First-principles data

With DFT (r2SCAN), we obtain for domeykite (Cu₃As) a net magnetic moment μ of 0.00 Bohr magnetons per atom.
Calculations on MgBe4N3 (space group P-3m1) with DFT (r2SCAN) yield a net magnetic moment μ of 0.00 Bohr magnetons per atom.
Calculations on ZrNbGaGe3 (space group C2) with DFT (r2SCAN) yield a net magnetic moment μ of 0.00 Bohr magnetons per atom.
Calculations on ordered Zr₂W₁.₅Mo₁.₅Re (space group #166) with DFT (r2SCAN) yield a net magnetic moment μ of 0.00 Bohr magnetons per atom.
With r²SCAN+U, we obtain for Cu(NO₃)₂ (space group #61) (remark: the magnetic order is undecided) a net magnetic moment μ of 0.00 Bohr magnetons per atom.
With DFT (r2SCAN), we obtain for Rh₃GaSb (space group #129) a net magnetic moment μ of 0.00 Bohr magnetons per atom.
Calculations on Sr3MgTa2O9 (space group P21/c) with DFT (r2SCAN) yield a net magnetic moment μ of 0.00 Bohr magnetons per atom.
With DFT (r2SCAN), we obtain for PtCuBe₂ (space group #225) a net magnetic moment μ of 0.00 Bohr magnetons per atom.
Calculations on CsIr₄Si₄ (space group #65) with DFT (r2SCAN) yield a net magnetic moment μ of 0.00 Bohr magnetons per atom.
Calculations on Be19Sn3Ge20P38 (space group P2) with r²SCANh yield a net magnetic moment μ of 0.00 Bohr magnetons per atom.
With r²SCAN+U, we obtain for Ba3MnO4 (space group P-421c) a net magnetic moment μ of 0.00 Bohr magnetons per atom.
With r²SCAN+rVV10, we obtain for Rb₃BAs₂ (space group #71) a net magnetic moment μ of 0.00 Bohr magnetons per atom.
Calculations on LaBeB5 (space group P4mm) with DFT (r2SCAN) yield a net magnetic moment μ of 0.00 Bohr magnetons per atom.
Calculations on Rb2Zn2ThSeS4 (space group Cmc21) with DFT (r2SCAN) yield a net magnetic moment μ of 0.00 Bohr magnetons per atom.
Calculations on Pr3Tm2Ru2 (space group C2/c) with DFT (r2SCAN) (remark: 4f moments left out) yield a net magnetic moment μ of 0.00 Bohr magnetons per atom.
With DFT (r2SCAN), we obtain for La4MgSb5 (space group I4/m) a net magnetic moment μ of 0.00 Bohr magnetons per atom.